CdTlPSe (space group No. 160) by DFT-HSE06 -> calculated minimum direct band gap 0.272 eV